Calculated properties

compound & system & method & remark & IR band intensity per simulation cell (electric field along the surface normal) [km/mol] \\
\hline
(101)-oriented alpha-cristobalite SiO₂ with 4.9 Q3 Si-OH surface sites per nm² & band of the bend of OH bonded to Ru and Si (one mode per cell) at the reacting site after the step O-H* + RuCp2 → O-Ru(C5H5)* + CpH, simulation cell of 1.6 nm² & DFT (PBEsol) & not checked against measurements; the product may have lower forms & 6.9 \\
hydrogen-terminated Si(001) 2×1 surface & band of the twist of SiH2 bonded to two Si (2 modes per cell) at the reacting site before the step H* + H* → H2(g) (with both atoms from the first of two neighbouring top atoms that aren't dimerised (SiH-H and SiH-H); each site atom also has an outer H), simulation cell of 2.4 nm² & r2SCAN+rVV10 & not checked against measurements; this method's intensities are noisy on Si and Ge, and weak ones by twofold or more & 0.2 \\